Computed values

With r2SCAN, we obtain for the neutral point defect Ga_{Sb} (site 7 of 7) in In6GaSb7 (P1) (28-atom supercell, elemental reference states) a ΔEf of 1.50 eV.